[r2SCAN + harmonic transition-state theory] oxygen monovacancy in the near-interface region of nitrogen-incorporated SiO2 on the 4H-SiC polar faces, 0.6 Å into the amorphous SiO2 from interface 2, the C face, (000-1), of 4H-SiC against nitrided SiO2, total charge 0, reaction: Si-C + H2O → Si-OH + H-C (remark: one path at one site in one model; an end point may not be fully relaxed; may include a change elsewhere in the stack; only H's modes are counted; no tunnelling; not checked against measurements): KIE (kH/kD) of the reverse reaction at 125 °C = 1.4, KIE (kH/kD) of the reverse reaction at 400 °C = 1.4
[r2SCAN + harmonic transition-state theory] a Ge dangling bond (backed by three O) near the interface of GeO2 on Ge(001), 3.7 Å into the amorphous GeO2 from interface 2, total charge 0, reaction: Ge-H + HCl → Ge-Cl + H2 (remark: one path at one site in one model; an end point may not be fully relaxed; only H's modes are counted; no tunnelling; not checked against measurements): KIE (kH/kD) of the reverse reaction at 125 °C = 2.5, KIE (kH/kD) of the reverse reaction at 400 °C = 2.2
[r2SCAN + harmonic transition-state theory] an N vacancy near the interface of pseudomorphic Al0.25Ga0.75N on GaN(0001), 0.9 Å into the GaN from interface 2, the N face, (000-1), of GaN against Al0.25Ga0.75N, total charge +1, reaction: the N vacancy + H2 → 2 H on its cations (remark: one path at one site in one model; the H2 is bound to the site; only H's modes are counted; no tunnelling; not checked against measurements): KIE (kH/kD) of the reverse reaction at 125 °C = 1.8, KIE (kH/kD) of the reverse reaction at 400 °C = 1.5
[r2SCAN + harmonic transition-state theory] oxygen vacancy (V_O) close to the interface of ZnO(11-20) with amorphous Al2O3, 2.1 Å into the amorphous Al2O3 from interface 1, total charge +2, reaction: H in the O vacancy + H on a nearby anion → the vacancy + H2 (remark: one path at one site in one model; only one step of a longer route, starting from an intermediate; only H's modes are counted; no tunnelling; not checked against measurements): KIE (kH/kD) of the reverse reaction at 125 °C = 2.5, KIE (kH/kD) of the reverse reaction at 400 °C = 2.1
[r2SCAN + harmonic transition-state theory] an O vacancy near the interface of Al2O3 on 4H-SiC(0001), 0.5 Å into the amorphous Al2O3 from interface 2, the C face, (000-1), of 4H-SiC against Al2O3, total charge +1, reaction: H in the O vacancy → the vacancy + H on a nearby anion (remark: one path at one site in one model; the products have a lower arrangement; only H's modes are counted; no tunnelling; not checked against measurements): KIE (kH/kD) of the reverse reaction at 125 °C = 4.4, KIE (kH/kD) of the reverse reaction at 400 °C = 2.5
[r2SCAN + harmonic transition-state theory] O vacancy near the SiO2/Si0.5Ge0.5(001) interface, Si0.5Ge0.5 coherently strained to Si, 0.9 Å into the Si0.5Ge0.5 from interface 1, total charge 0, reaction: Si-Si + H2O → Si-OH + H-Si (remark: one path at one site in one model; the bonds that change differ from those named; only H's modes are counted, with one too many at the saddle; no tunnelling; not checked against measurements): KIE (kH/kD) of the reverse reaction at 125 °C = 0.7, KIE (kH/kD) of the reverse reaction at 400 °C = 0.8
[r2SCAN + harmonic transition-state theory] a regular Al-O bond near the interface of Al2O3 on Si(001), 1.8 Å into the amorphous Al2O3 from interface 1, the upper (001) face of Si against Al2O3, total charge 0, reaction: Al-O + H2O → Al-OH + H-O (remark: one path at one site in one model; an end point may not be fully relaxed; more than one step, with one saddle converged; only H's modes are counted, with one too many at the saddle; no tunnelling; not checked against measurements): KIE (kH/kD) of the reverse reaction at 125 °C = 1.0, KIE (kH/kD) of the reverse reaction at 400 °C = 1.0